Simulation summary

* K3AlO3 (space group C2/m): DFT (r2SCAN) theoretical min. direct gap 3.67 eV
* Zn2Sn2As3N (space group C2): DFT (r2SCAN) magnetization M 0.00 μB per atom
* orthorhombic PtF<sub>4</sub>(100) on top of hexagonal AgCoO<sub>2</sub>(0001): r2SCAN+rVV10 with HSE06 band edges valence band step from the substrate to the film 0.142 eV, conduction band step from the substrate to the film 0.649 eV
* Nb(110) on TiN(110) (rock salt structure): r2SCAN+rVV10 work of separation 3.78 J m⁻², effective work of adhesion min(W<sub>sep</sub>, 2γ_metal) 3.78 J m⁻², equilibrium contact angle 58.3 °, interface distance d<sub>int</sub> 1.92 Å
* 1L-PtS<sub>2</sub> supported on Sb(0001): r2SCAN+rVV10 with HSE06 band edges (remark: this method failed a lab check: a barrier's change between two contacts, against spectra) electron barrier height 0.429 eV, hole barrier height 2.22 eV
* GaAs0.375Sb0.625/AlAs0.375Sb0.625 on InP(001): HSE06 + spin-orbit coupling conduction band step from the first layer to the second layer 0.332 eV, valence band step from the second layer to the first layer 0.434 eV, theoretical E<sub>g</sub>(first layer) 0.648 eV, theoretical E<sub>g</sub>(second layer) 1.41 eV
* HfSSe/MoSeS heterobilayer: HSE06 with r2SCAN's spin-orbit shift theoretical E<sub>g</sub>(bottom layer) 1.94 eV, theoretical E<sub>g</sub>(top layer) 1.41 eV
* film of trigonal SrMg<sub>2</sub>As<sub>2</sub>(0001) on hexagonal WSe<sub>2</sub>(0001): r2SCAN+rVV10 work of separation 0.388 J m⁻², minimum interfacial distance 3.01 Å, interfacial dipole energy -0.0959 eV
* film of orthorhombic Cs<sub>2</sub>Se<sub>3</sub>(010) on cubic MgS(100), lattice match 2: r2SCAN+rVV10 work of separation 0.328 J m⁻², minimum interfacial distance 2.85 Å, interfacial dipole energy -1.78 eV
* film of tetragonal LaCuOS(102) on cubic AlAs(110): r2SCAN+rVV10 work of separation 1.17 J m⁻², minimum interfacial distance 1.80 Å, interfacial dipole energy -1.29 eV
* film of bcc Mo(111) on orthorhombic Sb<sub>2</sub>S<sub>3</sub>(100): r2SCAN+rVV10 (remark: this method failed a lab check: work of separation) work of separation 2.87 J m⁻²
* SbI<sub>3</sub>/In2Se3-tet heterobilayer: HSE06 with r2SCAN's spin-orbit shift theoretical E<sub>g</sub>(bottom layer) 1.50 eV, theoretical E<sub>g</sub>(top layer) 2.42 eV